compound; symmetry; system; method; remark; electron effective mass [m_0]
PbSr4O5; C2/m; on the lattice of BaSr4O5; r²SCAN; doubtful; 1.64